Computed values

ωB97M-V//ωB97X-D3(BJ) predicts that the gas-phase dissociation GaMe2(NSi2H6)⁺ → GaMe2 + NSi2H6⁺ (rearranged) (remark: not checked against measurements) has a reaction energy for dissociation at 0 K of 1.47 eV.
ωB97M-V//ωB97X-D3(BJ) gives the gas-phase dissociation ZrCl4(PMe3)⁺ → ZrCl4 + PMe3⁺ (remark: not checked against measurements) a reaction energy for dissociation at 0 K of 0.36 eV.
ωB97M-V//ωB97X-D3(BJ) gives the gas-phase dissociation AlMe2(NEtMe)⁺ → AlMe(NEtMe) + CH3⁺ (remark: not checked against measurements) a reaction energy for dissociation at 0 K of 5.85 eV.
ωB97M-V//ωB97X-D3(BJ) gives loss of Cl⁺ from gas-phase InCl2(OH2)⁺ leaving neutral InCl(OH2) (remark: not checked against measurements) a reaction energy for dissociation at 0 K of 7.89 eV.
ωB97M-V//ωB97X-D3(BJ) predicts that the gas-phase dissociation PGMEA⁺ (rearranged) → CH3OCH2CH(CH3)OCO⁺ (as loosely held pieces) + CH3 (parent molecule: 1-methoxy-2-propyl acetate) (remark: not checked against measurements) has a reaction energy for dissociation at 0 K of 1.59 eV.
ωB97M-V//ωB97X-D3(BJ) gives the gas-phase dissociation SbI2⁺ → SbI⁺ + I (remark: not checked against measurements) a reaction energy for dissociation at 0 K of 2.07 eV.
ωB97M-V//ωB97X-D3(BJ) gives the gas-phase dissociation ZnMe(dmp)⁺ → Zn(dmp) + CH3⁺ (dmp: 3-dimethylaminopropyl) (remark: not checked against measurements) a reaction energy for dissociation at 0 K of 5.73 eV.
ωB97M-V//ωB97X-D3(BJ) gives the gas-phase dissociation InH3(NMe3)⁺ (in loosely held pieces) → InH2(NMe3) + H⁺ (remark: not checked against measurements) a reaction energy for dissociation at 0 K of 8.09 eV.
ωB97M-V//ωB97X-D3(BJ) gives the gas-phase dissociation GaMe2(OSiMe3)⁺ → GaMe(OSiMe3)⁺ + CH3 (remark: not checked against measurements) a reaction energy for dissociation at 0 K of 0.78 eV.
ωB97M-V//ωB97X-D3(BJ) predicts that the gas-phase dissociation SiHF⁺ → SiH + F⁺ (remark: not checked against measurements) has a reaction energy for dissociation at 0 K of 14.20 eV.
ωB97M-V//ωB97X-D3(BJ) predicts that TaO(NH2)⁻(g) → TaO(g) + NH2⁻(g) (remark: not checked against measurements) has a reaction energy for dissociation at 0 K of 4.37 eV.
ωB97M-V//ωB97X-D3(BJ) predicts that CoI3⁺(g) dissociating from its rearranged geometry to CoI2⁺(g) and I(g) (remark: not checked against measurements; includes a large, rough spin-orbit shift; a ground state's spin is unsure) has a reaction energy for dissociation at 0 K of 1.84 eV.
ωB97M-V//ωB97X-D3(BJ) predicts that the gas-phase dissociation WOCl4(C2H4)⁺ (rearranged) → WCl4(C2H4)⁺ + O (remark: not checked against measurements) has a reaction energy for dissociation at 0 K of 4.22 eV.
ωB97M-V//ωB97X-D3(BJ) predicts that the gas-phase dissociation MoEtCl⁻ (rearranged) → MoCl + C2H5⁻ (remark: not checked against measurements) has a reaction energy for dissociation at 0 K of 3.77 eV.
ωB97M-V//ωB97X-D3(BJ) gives the gas-phase reaction WOS2⁻ → WOS⁻ + S (remark: not checked against measurements) a reaction energy for dissociation at 0 K of 5.98 eV.
ωB97M-V//ωB97X-D3(BJ) gives the gas-phase H-loss channel [AlH3(PH3)]⁺ → [AlH2(PH3)]⁺ + H (remark: not checked against measurements) a reaction energy for dissociation at 0 K of 0.37 eV.